Simulation summary

Compound	Symmetry	System	Theory	Remark	Result
Cr2B	I4/mcm, tetragonal	-	LDA (VWN)	-	density of states within about 0.2 eV of the Fermi energy 0.898 states/eV per atom
ε-Cu3Sn	Pmmn	+1.5% shear strain between [010] and [100]	LDA	-	density of states within about 0.2 eV of the Fermi energy 0.264 states/eV per atom
HfTe	P4/nmm, tetragonal	biaxial ε∥ = +3.6%, (001) plane	HSE06+D3(BJ)	doubtful: it relaxed to a cell whose proportions differ from the given one's by over 8%	density of states within about 0.2 eV of the Fermi energy 0.348 states/eV per atom; ⟨vF⟩ 3.623 10⁵ m/s; strain energy per atom 36.49 meV atom⁻¹; average in-plane stress (tensile positive) 7.450 GPa
SnPdCu2	R3m, rhombohedral	under 2.5 GPa pressure	PBEsol	-	density of states within about 0.2 eV of the Fermi energy 0.321 states/eV per atom
Pd2PtCoSi5	P3m1, trigonal	+3% axial strain in the [0001] direction	HSE06	-	density of states within about 0.2 eV of the Fermi energy 0.257 states/eV per atom; uniaxial stress (+ tensile, − compressive) 3.402 GPa
Mn2CaO3	Cmmm, orthorhombic	keeping the CaCu2O3 lattice	r2SCAN	-	density of states within about 0.2 eV of the Fermi energy 0.291 states/eV per atom; electron spin polarization in an energy window around EF -13.31 %; maximum local spin moment 3.209 μ_B
Pd3Y2Zn	P4/mmm, tetragonal	biaxial ε∥ = -1%, (001) plane	PBEsol	doubtful: the k-mesh, or the interpolation on it, may be too coarse	density of states within about 0.2 eV of the Fermi energy 0.503 states/eV per atom; strain energy per atom 2.296 meV atom⁻¹; average in-plane stress (tensile positive) -1.163 GPa
Rh2W	I4/mmm, tetragonal	-	TM	-	density of states within about 0.2 eV of the Fermi energy 0.715 states/eV per atom; ⟨vF⟩ 5.574 10⁵ m/s
NbCaS3	Pm-3m, cubic	-	HSE06	-	density of states within about 0.2 eV of the Fermi energy 0.229 states/eV per atom
MoV2Ti	Fm-3m, cubic	-	r2SCAN+SOC	-	density of states within about 0.2 eV of the Fermi energy 1.725 states/eV per atom
In2Ag3	P-3m1, trigonal	-	MS0	-	density of states within about 0.2 eV of the Fermi energy 0.252 states/eV per atom
ordered Zr0.2Ti0.8N	I4/mmm, tetragonal	-	r2SCAN	-	density of states within about 0.2 eV of the Fermi energy 0.415 states/eV per atom; Voigt–Reuss–Hill shear modulus 184.1 GPa; Young's modulus (Voigt–Reuss–Hill average) 453.0 GPa; second-order elastic constant C11 518.3 GPa; second-order elastic constant C12 200.2 GPa; second-order elastic constant C13 131.3 GPa